{"formula": "rhombohedral In3Al2As5", "sg": "R3m, rhombohedral", "case": "[0001] axis strained by +4.5%, remaining dimensions unchanged", "xc": "MACE-MPA-0 (machine-learned potential)", "lowest optical-branch frequency at the BZ center (negative for an imaginary mode) [cm^-1]": 33.05}
{"formula": "Mo3CP2", "sg": "R32", "xc": "PET-OMAD-S (machine-learned potential)", "E_f [eV per atom]": -0.4}
{"formula": "monoclinic TiRhZn", "sg": "C2/c, monoclinic", "xc": "r²SCAN+SOC", "theoretical band-gap energy [eV]": 0.0}
{"formula": "YRh3Al2", "sg": "P6/mmm", "xc": "BEEF-vdW", "lowest optical-branch frequency at the BZ center (negative for an imaginary mode) [cm^-1]": 21.17}